crystal, symmetry, method, result
HfCuGeAs, "P4/nmm, no. 129", r²SCAN, r2SCAN work of adhesion to Zn(0001) 1.27 J/m2
ZrCuGeAs, P4/nmm, r²SCAN, r2SCAN work of adhesion to Zn(0001) 1.42 J/m2
ZrNb3C4, "Pm-3m, no. 221", r²SCAN, r2SCAN work of adhesion to Zn(0001) 0.96 J/m2; ratio of work of adhesion to work of cohesion for the interface with Zn(0001) (DFT-r2SCAN) 1.237
MoNiP2, "P63/mmc, no. 194", r²SCAN, r2SCAN work of adhesion to Zn(0001) 1.27 J/m2; ratio of work of adhesion to work of cohesion for the interface with Zn(0001) (DFT-r2SCAN) 1.629